DFT results

DFT-PBEsol run on rock-salt TiN (Fm-3m), +2.4% shear strain between [001] and [110] finished: EPC constant λ = 0.671, electronic mean free path at T = 300 K = 4.370 nm